At the HSE06 level, the Al-Al pair (Al_Si–Al_Si) in alpha-quartz O2Si (charge -1, spin 1/2, about C1 symmetry, nucleus: Si with 4 O at 1.58 to 1.62 Å, 3.47 Å from the atom with the most spin) (remark: the isotropic part lacks core polarization) shows a principal ²⁹Si hyperfine value (smallest in size) of 0.06 MHz, a principal ²⁹Si hyperfine value (middle in size) of 1.05 MHz and a principal ²⁹Si hyperfine value (largest in size) of 1.09 MHz. At the r²SCAN level, a Ga atom (bonded to 5 O; 3.21 Å from the defect) at an O vacancy holding two H (charge +2; as one H on metal and a hydroxyl; the missing O was bonded to 1 In, 1 Ga and 2 Zn; nearest metals Ga at 1.8 Å, In at 2.1 Å, Zn at 2.4 Å, Zn at 2.5 Å and In at 3.5 Å) in a-InGaZnO4 (cooling rate 270 K/ps) (remark: not checked against measurements; a learned potential made the glass; without the cell's charged background, about 0.2 eV higher per unit of positive charge; with the core hole its sign may differ) shows an initial-state Ga 1s binding-energy shift (relative to its element's mean in the defect-free film) of 0.04 eV and an initial-state Ga 1s binding-energy shift (relative to the same atom without the defect) of 0.08 eV. According to r2SCAN+rVV10, the reaction GeH3* → GeH2* + H* (decomposition of an adsorbed fragment; the group's H moves to a surface Si atom that is three or more bonds from its site, and its Ge atom bonds to a surface Ge atom that is two bonds from its site) at the two atoms of one dimer (Si-GeH3 and Si-H) on otherwise clean Si(001)-(2×1) with one Ge substituent in the nearest equivalent top site unbonded to the site (slab model with a 2.36 nm² lateral cell) (remark: a bare dimer is flat rather than buckled in some state) has a zero-point correction to the reaction energy of 0.01 eV. According to r²SCAN, an additional tantalum atom in the amorphous Ta50C25N25 matrix (optimized from starting points in the largest free-volume pockets, avg. over sites) (remark: a learned potential made the glass) has a Bader charge of Ta (at the easiest hop's saddle) of 1.38 e, a Bader volume of Ta (at the easiest hop's saddle) of 13.5 Å³, a magnetic moment of Ta (at the easiest hop's saddle) of 0.0 μB and a distance from Ta to its nearest atom (at the easiest hop's saddle) of 2.08 Å. According to r2SCAN+rVV10, an inhibitor layer of (dimethylamino)trimethylsilane (bound by SiMe3(NMe2) + H* → SiC3H9* + C2H7N) on Si(100)-(2×1) surface with one OH and one H per dimer and all OH groups aligned on one side of the row (1.18 nm² of surface per supercell) (remark: this method missed its lab check on layers' densities and losses) has a saturation coverage (until sites run out or further molecules gain over 0.5 eV less than the first) of 3.4 molecules per nm². At the LDA level, ZrO2, o-phase, Pbca, antipolar (in-plane lattice fixed to the polar phase's (111) plane at +3% biaxial strain, most stable orientation of this phase) (remark: not checked against measurements) shows an energy relative to the polar Pca21 film of 2.3 meV per formula unit. At the r2SCAN+rVV10 level, a single Pt adatom on Pt(111) (remark: the program warned about an electronic state) shows a distance to the nearest Pt atom (at its lowest site) of 2.54 Å, a height above the clean surface's outermost atom (at its lowest site) of 1.86 Å, a Bader charge (at its lowest site) of -0.03 e, a magnitude of its Hirshfeld spin moment (at its lowest site) of 0.00 μB and an energy in the hcp hollow less that in the fcc hollow of 0.283 eV. According to transition-state theory on r2SCAN+rVV10, the reaction HfCl4 → HfCl3* + Cl* at a full inhibitor layer of ethanethiol (bound by EtSH → C2H5S* + ½ H2; 6.1 per nm²) on bare W(110) (1.48 nm² cell, gas at 10 Pa) (remark: not checked against measurements; a product has no bond to the surface, and might desorb; an unconfirmed saddle; other bonds change too; the inhibitors move aside, over an unknown barrier; the product can fall back, so it assumes a further step that takes 1 s; with estimated vibrations) has a log10 of the net rate per site in s⁻¹, ignoring competing reactions (150 °C) of -1.0, a log10 of the net rate per site in s⁻¹, ignoring competing reactions (250 °C) of -3.5 and a log10 of the net rate per site in s⁻¹, ignoring competing reactions (350 °C) of -5.1.